DFT results

| Crystal | Symmetry | Case | Theory | Result |
|---|---|---|---|---|
| WPtCu | P4/nmm | +2% (110) biaxial strain, out-of-plane dimension fixed | MACE-MPA-0 (machine-learned potential) | strain energy per atom 14.71 meV per atom; ⟨σ$_{∥}$⟩ (tension positive) 7.634 GPa |
| RbMgAgTe$_{2}$ | I-4m2 | ε_[001] = -1%, uniaxial | PET-OMat-S (machine-learned potential) | strain energy per atom 0.246 meV per atom; uniaxial stress σ (positive in tension) -0.241 GPa |
| scheelite-type strontium tungstate | - | ε_[110] = +1.6%, uniaxial | r2SCAN+D3(BJ) | strain energy per atom 1.182 meV per atom; uniaxial stress σ (positive in tension) 1.599 GPa |
| NbSbP2O10 | P4mm | +0.8% biaxial strain in the (001) plane | PET-MAD-S 1.6 (machine-learned potential) | strain energy per atom 1.663 meV per atom; ⟨σ$_{∥}$⟩ (tension positive) 2.878 GPa |
| Cd$_{5}$HgSe$_{4}$Te$_{2}$ | P3m1 | uniaxially strained by +4.5% along [11-20], zero transverse strain | Stillinger-Weber (force field) | strain energy per atom 14.73 meV per atom; uniaxial stress σ (positive in tension) 3.438 GPa |
| LaBrI$_{2}$ | Cmcm | +3% (010) biaxial strain, out-of-plane dimension fixed | r2SCAN+D3(BJ) | strain energy per atom 14.00 meV per atom; ⟨σ$_{∥}$⟩ (tension positive) 1.870 GPa |
| YHBr2 | P63/mmc | +1.2% biaxial strain in the (0001) plane | rVV10 | strain energy per atom 2.264 meV per atom; ⟨σ$_{∥}$⟩ (tension positive) 1.324 GPa |
| α-cristobalite germanium dioxide | - | (100) in-plane biaxial strain of -0.5% | rev-vdW-DF2 | strain energy per atom 0.119 meV per atom; ⟨σ$_{∥}$⟩ (tension positive) -0.239 GPa |
| aluminum nitride (AlN) | P4$_{2}$/mnm | (110) in-plane biaxial strain of -1% | r2SCAN meta-GGA | strain energy per atom 3.377 meV per atom; ⟨σ$_{∥}$⟩ (tension positive) -4.807 GPa |
| In$_{2}$P$_{2}$S$_{2}$Te$_{5}$Se | P1 | uniaxially strained by +1% along [010], zero transverse strain | r2SCAN meta-GGA | strain energy per atom 0.360 meV per atom; uniaxial stress σ (positive in tension) 0.347 GPa |
| Al$_{3}$BP$_{3}$As | Pmm2 | (001) in-plane biaxial strain of -1.5% | r2SCAN meta-GGA | strain energy per atom 4.401 meV per atom; ⟨σ$_{∥}$⟩ (tension positive) -2.579 GPa |
| Ga$_{4}$Al$_{4}$TeSe$_{7}$ | P3m1 | ε_[11-20] = +2%, uniaxial | optPBE-vdW | strain energy per atom 2.379 meV per atom; uniaxial stress σ (positive in tension) 1.426 GPa |